Task: estimate the HSE06@PBE result for a ferroelectric NbLiO3(11-20) slab (thickness t = 5.2 Å).
Answer: ionization potential (IP) 7.95 eV

Q: What does PBEsol+D3(BJ) give for a sheet of 1T-SnSe2 in P-3m1 (3 layers)?
A: The ionization potential (IP) is 5.93 eV.

Q: What does PBEsol give for Co3Ir in No. 187?
A: The electronic density of states near the Fermi level (within about 0.4 eV) is 1.163 states/eV per atom, the spin polarization P close to the Fermi level is -13.74 % and the maximum site-projected spin moment is 1.724 Bohr magnetons.

Task: estimate the SevenNet-0 (machine-learned potential) result for a rock-salt YN(110) slab (thickness t = 5.2 Å).
Answer: specific surface energy 2.27 J m⁻²

Task: estimate the HSE06@PBE result for Zn9SnMg2O12 in No. 157.
Answer: calculated band gap 1.16 eV

Task: estimate the PBE result for Zr2CN in No. 166.
Answer: mean atomic volume 12.5 Å³ per atom

Task: estimate the PBEsol result for a neutral Te-on-Hg antisite (site 1 of 2) in ZnCd2Hg3S3Te3 in Cm (36-atom cell).
Answer: M_tot per cell 0.094 Bohr magnetons and maximum site-projected spin moment 0.020 Bohr magnetons

Task: estimate the HSE06@PBE result for a ZrHfO4(010) slab in No. 7 (thickness t = 10.1 Å).
Answer: CBM depth below vacuum 2.95 eV

Q: What does PW91 give for Ru2WZr3Si3 in No. 38?
A: The electronic density of states near the Fermi level (within about 0.4 eV) is 0.411 states/eV per atom.

Task: estimate the optB88-vdW result for a Co(111) slab in No. 225 (thickness t = 6.1 Å) (remark: doubtful: it includes the strain energy of another functional's geometry).
Answer: specific surface energy 2.52 J m⁻²
As measured, Co (Fm-3m) has a mean surface energy of 2.282 J/m² (high temperature, near melting point).

Q: What does PET-OMat-S (machine-learned potential) give for Nb substituting for Mo in MoReS2Te2 in Imm2 (1 in 4)?
A: The ΔE_sub is -0.21 eV.

Q: What does SevenNet-l3i5+D3(BJ) (machine-learned potential) give for Ga10AlInP10As2 in P1?
A: The mean atomic volume is 21.3 Å³ per atom.